DFT results

compound, symmetry, case, functional, remark, result
zirconium-alloyed rutile TiO2 containing 1 Zr in place of Ti per 8 formula units, -, "single-domain pseudomorphic (101) film on MoO2, P1 symmetry, referred to the ideal rutile axes, at constant strain and 0 K", PBEsol, "the same calculation in r2SCAN+rVV10 missed its lab check; for one orientation of the dopants; the cell is polar, so this may be a frozen ferroelectric's response; undoped rutile TiO2 comes out much too soft", lowest principal static permittivity 71.4; middle principal static permittivity 182; highest principal static permittivity 220
(0001) face of beta-Si3N4 carrying 6.0 NH2 sites and 6.0 NH sites per nm², -, "band of the N-Si stretch of SiH3 bonded to N (mixed with the Si-N stretch of NH bonded to two Si; one mode per cell) at the reacting site after the step N-H* + SiH3(NiPr2) → N-SiH3* + HNiPr2, lateral cell size 1.5 nm²", PBEsol, such values missed their lab check in r2SCAN+rVV10; the product may have lower forms, harmonic wavenumber 929 cm-1
t-phase Hf0.5Zr0.5O2 (P42/nmc) with 12.5% B (cation-site basis) and 3.12% compensating O vacancies (O-site basis), -, "zero stress, one Hf14Zr14B4O62 special quasirandom structure (SQS)", LDA, "the same calculation in r2SCAN+rVV10 missed its lab check; the tetragonal cell is distorted, and is tetragonal only on average", energy relative to the polar Pca21 phase 51.4 meV per formula unit
clean Si(001)-2×1, -, "band of the antisymmetric P-H stretch of PH2 bonded to Ge (one mode per cell) at the reacting site after the step PH3(g) → PH2* + H* (at the two atoms of one dimer (bare Ge and bare Ge)), 2.4 nm² cell", rev-vdW-DF2, not checked against measurements; the product may have lower forms, "infrared intensity (per cell, field normal to the surface) 2.3 km/mol"
C interstitial at the asymmetric Σ75 (3 -4 0)/(2 -11 10) grain boundary in fcc Cu (misorientation 52.2°), -, "MLFF-screened site, rank 24 out of 70 counting from the most stable, areal solute concentration 1.04 atoms/nm²", PBEsol, not checked against measurements, segregation energy from its most stable site in bulk Cu (negative if bound) -0.60 eV
Al(CH3)Cl2* fragmentation step giving AlCl2* + CH3* on an Ru(0001) slab, -, -, rev-vdW-DF2, "this method missed its lab check; no saddle, as the path falls straight to the products", energy of the proposed path's top relative to the gas-phase reactant -2.25 eV
anti-CdI2-type Ti2O, -, -, optB88-vdW//rev-vdW-DF2, not checked against measurements, harmonic free energy of formation at 200 °C (from solid Ti and O2 gas at 1 bar) -1.802 eV/atom; harmonic free energy of formation at 300 °C (from solid Ti and O2 gas at 1 bar) -1.767 eV/atom; harmonic free energy of formation at 400 °C (from solid Ti and O2 gas at 1 bar) -1.732 eV/atom
Ba2Cu3P4, Ibam, "r2SCAN structure, axes c < a < b", PBEsol, -, "product ρλ of resistivity and mean free path (constant mean free path, along a) 24.2 ×10⁻¹⁶ Ω m²; product ρλ of resistivity and mean free path (constant mean free path, along b) 36.5 ×10⁻¹⁶ Ω m²; product ρλ of resistivity and mean free path (constant mean free path, along c) 28.8 ×10⁻¹⁶ Ω m²; product ρλ of resistivity and mean free path (constant mean free path, from the conductivity's mean over directions) 29.0 ×10⁻¹⁶ Ω m²"
elementary step cyclo[CH2CH2CH2CH2CH2CH]_ads → cyclo[CH2CH2CH2CH2CHCH]_ads + H_ads at the Si-terminated Mo3Si(110) surface, -, -, harmonic transition-state theory on optB88-vdW//rev-vdW-DF2, the same calculation in rev-vdW-DF2 missed its lab check on barriers, "log10 of the forward rate constant in s⁻¹ (200 °C) 1.3; log10 of the forward rate constant in s⁻¹ (300 °C) 3.4; log10 of the forward rate constant in s⁻¹ (400 °C) 4.9; log10 of the backward rate constant in s⁻¹ (300 °C, per site at unit coverages) 9.8"
polar orthorhombic (Pca21) Hf0.5Zr0.5O2 with Ge on 3.12% of the cation sites and Ti on 3.12% of the cation sites, -, "stress-free, one quasi-random Hf15Zr15GeTiO64 cell", PBEsol, -, mean static permittivity (at fixed strain) 26.4; static permittivity along the long axis a (at fixed strain) 22.1; static permittivity along b (at fixed strain) 29.3; static permittivity along the polar axis c (at fixed strain) 27.7
pair of neutral Ga and Br atoms in vacuum, -, "lowest electronic state found, interaction energy divided by the bare nuclear Coulomb repulsion", scalar-relativistic r²SCAN, not checked against measurements, screening function (2 Å apart) -0.000438
gas-phase reaction PbEt4 → PbEt3 + Et, -, -, CCSD(T)//PBE0-D3(BJ), -, bond dissociation enthalpy at 298 K 220.1 kJ/mol
RuSi, Pm-3m, "one H atom captured by the Si monovacancy, H coordination: 2 Ru + 2 Si", r2SCAN, "rough, from a coarse k-mesh", relaxation volume -2.8 Å³
Ti-decorated Σ9 (114)[1-10] symmetric tilt grain boundary in bcc Mo, -, "solute in place of Mo, solute density per area 2.37 nm⁻²", r2SCAN, -, "shortest Ti-Mo distance 2.68 Å; Bader charge of the Ti solute 1.31 e; expansion normal to the boundary, relative to the clean one 0.03 Å"
ZnO, -, "interstitial Li complexed with substitutional Cu on the Zn site, energetically preferred configuration in each charge state", HSE06, not checked against measurements, lowest principal value of the elastic dipole (positive if it expands the crystal) (charge 0) 6.2 eV; middle principal value of the elastic dipole (positive if it expands the crystal) (charge 0) 6.3 eV; highest principal value of the elastic dipole (positive if it expands the crystal) (charge 0) 10.3 eV
rutile-phase TiO2 doped substitutionally with 1 Y in place of Ti and interstitially with 1 H per 16 formula units, -, "minimum-energy configuration among those examined, no residual stress, sp. gr. P1, rutile parent-cell axes (a ≤ b)", r²SCAN+rVV10, "not checked against measurements; the rutile cell can't hold a distortion that may lower it; the cell is polar, so this may be a frozen ferroelectric's response; undoped rutile TiO2 comes out much too soft; includes local shifts around the defects", ionic polarization from formal charges 7.1 μC/cm²
the gas-phase reaction Ni(MeCp)2 → Ni(MeCp) + MeCp, -, -, a collision-limit estimate on PBE0-D3(BJ), not checked against measurements, log10 of an upper bound on the high-pressure rate constant in s⁻¹ (200 °C) -17.6; log10 of an upper bound on the high-pressure rate constant in s⁻¹ (300 °C) -11.1; log10 of an upper bound on the high-pressure rate constant in s⁻¹ (400 °C) -6.4
clean TiN(100) vs. a-Al2O3 with 7.2 OH/nm², -, "initial uptake of bis(cyclopentadienyl)dihydridomolybdenum after the inhibitor aniline (100 Pa; a layer with a one-molecule gap in each cell wherever it stays), precursor gas at 10 Pa", transition-state theory on r²SCAN+rVV10 (no better than guessing on published processes), "this method missed its lab check on sticking probabilities; first steps on ideal surfaces, not a film's selectivity; one patch of a glass that a learned potential made; the slab has a lower form; this approach missed its lab check on selectivity; uptake on TiN(100) is rough", log10 of the uptake rate on TiN(100) over that on Al2O3 (150 °C) -30.9
IrF6 adsorbed on Ir(111) precovered with 7.8 Si per nm², -, 1.03 nm² cell, r²SCAN+rVV10//rev-vdW-DF2, the same calculation in rev-vdW-DF2 missed its lab check on clean surfaces; the surface itself rearranges; an adsorbed state may be short-lived; it may split as it lands, adsorption energy (negative if bound) -5.13 eV
LiIrGa2, Fm-3m, -, PBEsol + Boltzmann transport with electron-phonon scattering, the same calculation in r2SCAN missed its lab check on Hall coefficients for a constant mean free path, ordinary weak-field Hall coefficient at 295 K (negative if electron-like) 1.09 ×10⁻¹⁰ m³/C; phonon-limited Hall mobility at 295 K 6.5 cm²/(V s)
monoclinic HfO2, -, "substitutional Br on the O site, O sublattice position coordinated by 3 Hf atoms, mean separation 2.08 Å, total spin magnetization 0 μB (charge state +3), 1 μB (charge state +2)", DD-r²SCAN, it has rearranged away from the named sites; a lower electronic state was found; one charge is never the lowest (negative U); such values missed their lab check, emission width at 0 K (electron capture at charge +3) 0.71 eV
elementary step N2H4* → 2NH2* on the Rh(111) surface, -, -, rev-vdW-DF2, not checked against measurements, reaction energy (each species adsorbed separately) -1.30 eV
an interstitial O2 molecule in amorphous In-Ga-Zn oxide (In:Ga:Zn = 3:1:1), -, "at a site beside a void where it rests at charge 0 as a triplet O2 molecule, with O bonded to no metal, and O bonded to no metal", HSE06 (relaxed in HSE06), "a learned potential made the glass; not checked against measurements, and a related check on crystals missed; one site in one model", transition level below conduction band (0/-2) 0.43 eV; transition level below conduction band (0/-1) 0.72 eV; transition level below conduction band (-1/-2) 0.14 eV
a-In–Ga–Zn–O with cation ratio In:Ga:Zn = 1:3:6, -, "O atom (bonded to 1 In and 2 Zn; 3.63 Å from the defect) at an O vacancy holding one H (charge +1; as H on metal; the missing O was bonded to 2 In, 1 Ga and 1 Zn; nearest metals In at 1.8 Å, Zn at 2.2 Å, Ga at 2.2 Å, In at 2.5 Å and Zn at 3.4 Å)", LAK on r²SCAN geometries, such values missed their lab check; a learned potential made the glass; includes a lasting rearrangement of the glass, quadrupole coupling C_Q of ¹⁷O 4.22 MHz
Ga2O3 (amorphous), -, "O atom (neighbours Ga at 1.84 Å (which has 4 O), Ga at 1.90 Å (5 O), Ga at 1.91 Å (5 O)), defect-free quenched configuration #1, spectral broadening 1 eV, measured ZnO peak used as the energy calibration standard", r²SCAN with a full core hole, such values missed their lab check; a learned potential made the glass, onset of the O K-edge absorption (where the cross-section reaches 0.25 Mb) 533.04 eV; centroid of the O K-edge absorption (over 528 to 548 eV) 538.98 eV; peak energy of the O K-edge absorption (1st of 4 peaks) 535.3 eV; peak energy of the O K-edge absorption (2nd of 4 peaks) 538.1 eV; peak energy of the O K-edge absorption (3rd of 4 peaks) 541.1 eV; peak energy of the O K-edge absorption (4th of 4 peaks) 545.3 eV
a-In–Ga–Zn–O with cation ratio In:Ga:Zn = 5:1:3, -, "In atom (bonded to 6 O; 3.73 Å from the defect) at an O vacancy (charge 0; the missing O was bonded to 4 In; nearest metals In at 1.8 Å, In at 2.2 Å, In at 2.3 Å, In at 2.5 Å and In at 3.7 Å)", r2SCAN, not checked against measurements; a learned potential made the glass; with the core hole its sign may differ, initial-state In 1s binding-energy shift (relative to its element's mean in the defect-free film) 0.00 eV; initial-state In 1s binding-energy shift (relative to the same atom without the defect) -0.05 eV
a-InGaZnO4 (cooling rate 270 K/ps), -, "O atom (of a hydroxyl; neighbours Ga at 1.87 Å (which has 4 O), In at 2.26 Å (6 O); H at 0.983 Å; 0.98 Å from the defect) at interstitial H (charge +1; as a hydroxyl; nearest metals Ga at 2.4 Å, Ga at 2.6 Å, In at 2.7 Å, In at 2.8 Å and Ga at 2.9 Å), broadening of 1 eV, energy axis shifted so the ZnO peak matches experiment", LAK with a full core hole on r²SCAN geometries, not checked against measurements; a learned potential made the glass, peak cross-section of the O K-edge absorption (1st of 2 peaks) 0.93 Mb; peak cross-section of the O K-edge absorption (2nd of 2 peaks) 1.69 Mb
a-In–Ga–Zn–O with cation ratio In:Ga:Zn = 1:3:2, -, "Zn atom (bonded to 4 O at 1.89 to 2.14 Å), no defects, quench #4", r2SCAN, such values missed their lab check; a learned potential made the glass, quadrupole coupling C_Q of ⁶⁷Zn -32.3 MHz; field-gradient asymmetry η 0.50
Au3Zn, Cmce, "crystal structure from r²SCAN, lattice constants ordered c < b < a", r2SCAN, -, "product ρλ of resistivity and mean free path (constant mean free path, along a) 20.9 ×10⁻¹⁶ Ω m²; product ρλ of resistivity and mean free path (constant mean free path, along b) 17.1 ×10⁻¹⁶ Ω m²; product ρλ of resistivity and mean free path (constant mean free path, along c) 17.8 ×10⁻¹⁶ Ω m²; product ρλ of resistivity and mean free path (constant mean free path, from the conductivity's mean over directions) 18.5 ×10⁻¹⁶ Ω m²"
SiO2 with an underlying Si3N4 layer, -, Si atom (bonded to 3 N at 1.79 to 2.07 Å; 3.5 Å from the defect's centre; 6.2 Å into the amorphous Si3N4 from the interface) at an N vacancy (charge -3; 4.6 Å into the amorphous Si3N4 from the interface) in a stack, r²SCAN ΔSCF on HSE06 geometries, atoms' shifts narrowly missed their lab check; one small model of the interface; atoms move off their sites; the frozen core made Si's shifts 12% too large in test molecules; not converged with the cell's size, core-level Si 2p binding-energy shift (relative to the same atom without the defect) -3.28 eV
Ba_Hf at the 180° domain wall on (010) in polar orthorhombic Hf0.5Zr0.5O2 (space group Pca2_1), -, "wall: locally Pbca with tetragonal pattern reversed and polar layers in register, cation order: alternating planes along c, charge: -2, defect position: (0, 0, 0) in nonpolar parent cell, wall area per defect: 53 Å², wall motion: O crosses cation plane", HSE06 on r²SCAN+rVV10 geometries, "not checked against measurements; uncorrected for its images' field, which can attract the wall", barrier for the wall to step through the defect (easier direction) 0.743 eV; barrier for the wall to step through the defect (harder direction) 0.875 eV; highest overall climb for the wall to pass the defect (easier direction) 1.030 eV; highest overall climb for the wall to pass the defect (harder direction) 1.162 eV
gas-phase dissociation NHtBu⁻ → NtBu + H⁻, -, parent molecule: tert-butylaminyl radical, ωB97M-V//ωB97X-D3(BJ), not checked against measurements, dissociation energy at 0 K 3.62 eV